DFT results

compound & space group & functional & remark & E$_{form}$ [eV atom⁻¹] \\
\hline
Sc$_{5}$YO$_{9}$ & P31m, No. 157 & HSE06 & - & -3.6 \\
ZrTa$_{3}$Si$_{4}$Te$_{4}$ & I4mm, No. 107 & r2SCAN & doubtful: it includes the strain energy of another functional's geometry & -0.5 \\